Computed values

Q: What does HSE06+D3 give for C$_{16}$H$_{8}$Br$_{2}$P$_{2}$O$_{2}$ (P2$_{1}$/c) (remark: doubtful: the cells may differ in a second way, such as a distortion that only some of them made, so their differences needn't come from the stated change)?
A: The min. optical phonon freq. at Γ (imag. as negative) is -95.70 1/cm.

Task: estimate the optB88-vdW result for TiNaCs$_{2}$Cl$_{6}$ (Fm-3m) (P = 6 GPa) (remark: doubtful: the average over energy may be far from the value at the Fermi level itself, and can even change the other way).
Answer: near-Fermi-level density of states (DOS, window half-width ≈ 0.2 eV) 0.681 states/eV per atom

Task: estimate the DFT (LDA) result for a nanosheet of vanadium(III) chloride.
Answer: magnetic moment per atom 0.50 μB per atom

Q: What does DFT (LDA) give for V$_{2}$WHf$_{2}$Se$_{10}$ (P-3m1) (remark: doubtful; without LO-TO splitting)?
A: The highest phonon wavenumber at q = 0 (without LO–TO splitting) is 320 1/cm.

Q: What does PET-OMAD-S (machine-learned potential) give for Pt$_{4}$Pd$_{5}$ (C2/m) (remark: without LO-TO splitting)?
A: The highest phonon wavenumber at q = 0 (without LO–TO splitting) is 216 1/cm.

Q: What does SG4 give for Zn3SbI3 (Pm)?
A: The min. optical phonon freq. at Γ (imag. as negative) is 28.63 1/cm.

Task: estimate the WC result for Cs2TaOCl5 (I4mm).
Answer: hole conductivity effective mass (directional harmonic mean) 2.217 m_e

Q: What does DFT (r2SCAN) give for NiCo$_{2}$Fe (P4/mmm) (in the WCo$_{2}$Ni lattice)?
A: The magnetic moment per atom is 1.80 μB per atom.

Q: What does hybrid DFT (HSE06) give for copper silver selenide (P6$_{3}$/mmc)?
A: The near-Fermi-level density of states (DOS, window half-width ≈ 0.2 eV) is 0.014 states/eV per atom.

Q: What does DFT (r2SCAN) give for SnBi$_{5}$S$_{5}$ (C2/m)?
A: The near-Fermi-level density of states (DOS, window half-width ≈ 0.4 eV) is 0.395 states/eV per atom.

Task: estimate the hybrid DFT (HSE06) result for CaCd$_{3}$O$_{4}$ (Cmmm) (+1% equibiaxial strain in (001)).
Answer: unit-cell parameter a 6.745 Å, unit-cell parameter b 9.561 Å, unit-cell edge length c 3.339 Å, density 6.807 g/cm3, average nearest-neighbour interatomic distance 2.372 Å and d$_{min}$(Cd–first shell) 2.373 Å

Task: estimate the N12-SX result for CuAg$_{2}$PTe$_{4}$ (I-4).
Answer: computed lowest direct bandgap 0.522 eV

Q: What does r2SCAN+SOC give for MnAl6Si2 (P-62m)?
A: The near-Fermi-level density of states (DOS, window half-width ≈ 0.2 eV) is 0.282 states/eV per atom.

Task: estimate the DFT (LDA) result for HfSeTe (P3m1).
Answer: atomic volume 25.6 Å^3/atom

Task: estimate the HSE06+D3 result for CClN (I4mm) (at 4 GPa).
Answer: computed lowest direct bandgap 6.019 eV

Q: What does hybrid DFT (HSE06) give for Ga$_{4}$PdCo$_{2}$Ir (C2/m) (C2/m ordered phase)?
A: The near-Fermi-level density of states (DOS, window half-width ≈ 0.4 eV) is 0.259 states/eV per atom, the spin polarization P close to the Fermi level is -3.68 % and the largest atomic spin magnetic moment is 1.677 μ_B.

Task: estimate the hybrid DFT (HSE06) result for GaSnCl$_{5}$ (Immm).
Answer: computed lowest direct bandgap 3.165 eV

Task: estimate the DFT (r2SCAN) result for Mn$_{5}$VTa$_{4}$ (P4/mmm) (-1% equibiaxial strain in (001)).
Answer: unit-cell parameter a 2.982 Å, unit-cell edge length c 15.12 Å, density 12.96 g/cm3, average nearest-neighbour interatomic distance 2.586 Å, d$_{min}$(Ta–first shell) 2.610 Å and maximum first-shell bond length around tantalum 3.077 Å

Q: What does DFT (LDA) give for NbTaAs$_{2}$ (Pc)?
A: The computed bandgap is 0.00 eV.

Q: What does GLLB-SC give for PdSrBr$_{6}$ (R-3) (remark: doubtful)?
A: The hole conductivity effective mass (directional harmonic mean) is 7.497 m_e.

Q: What does DFT-PBEsol give for Cu9Hg2Ge (P4/mmm) (on the lattice of Cu9Zn2Ge)?
A: The near-Fermi-level density of states (DOS, window half-width ≈ 0.4 eV) is 0.250 states/eV per atom.

Task: estimate the DFT-PBEsol result for LaCsOTe (R3m).
Answer: hole conductivity effective mass (directional harmonic mean) 0.466 m_e, G$_{VRH}$ 16.11 GPa, aggregate Young's modulus Y (VRH) 42.49 GPa, elastic stiffness c11 76.96 GPa and elastic stiffness c12 38.84 GPa

Task: estimate the hybrid DFT (HSE06) result for Ni$_{2}$LaC$_{4}$ (I4$_{1}$/amd).
Answer: atomic volume 11.2 Å^3/atom

Task: estimate the DFT (LDA) result for B20 manganese monosilicide (P2$_{1}$3).
Answer: magnetic moment per atom 0.37 μB per atom
As measured, MnSi (P213) has a saturation moment per atom of 0.2 μB (magnetization measurement).